Simulation summary

cubic yttria (Ia-3, no. 206), fluorine-silicon pair (F_O–Si_Y), charge +2, on the Y site with 6 O at 2.25 to 2.33 Å, atom: Si with 4 O at 1.68 to 1.69 Å, part of the defect | r2SCAN | ground-state Bader charge of Si 3.16 e
clean Si0.5Ge0.5(100)-p(2×2) with buckled dimers, surface Si atom (bonded to Si and 2 Ge, and to In of the adsorbate; 0.4 Å below the adsorbate-free surface's top heavy atom) beside reacted InMe3 (split into CH3In (on Ge and Si), CH3 (on Ge) and CH3 (on Si)), adsorbate coverage of 0.82 per nm² | r²SCAN on r²SCAN+rVV10 geometries (remark: one random arrangement of the alloy; other products may be lower) | Bader charge on Si in the ground state 0.00 e | atoms-in-molecules (AIM) charge on Si with the core vacancy present and its charge counted -0.88 e
Mo(110) (clean surface), Si atom (bonded to 2 H and 2 N, and to 4 Mo of the surface) of intact adsorbed SiH2(NHtBu)2, adsorbate coverage of 0.65 per nm² | r²SCAN on r²SCAN+rVV10 geometries (remark: at best metastable, as a reacted form is lower) | Bader charge on Si in the ground state 2.03 e | atoms-in-molecules (AIM) charge on Si with the core vacancy present and its charge counted 1.25 e | ΔN_Bader of the adsorbate (core-hole state minus ground state, overestimates charge transfer) 0.94
unpassivated Si(111) surface in the 2×2 adatom–rest-atom structure, surface Si atom (bonded to 4 Si; 1.9 Å below the adsorbate-free surface's top heavy atom; one of 2 alike) beside reacted AlMe3 (split into C2H6Al (on Si) and CH3 (on Si)), adsorbate coverage of 0.65 per nm² | r²SCAN on r²SCAN+rVV10 geometries (remark: the real surface's full reconstruction is left out; other products may be lower) | Bader charge on Si in the ground state 0.06 e | atoms-in-molecules (AIM) charge on Si with the core vacancy present and its charge counted -1.36 e | difference between the highest and lowest initial-state Si 2p3/2 shifts of like atoms 0.17 eV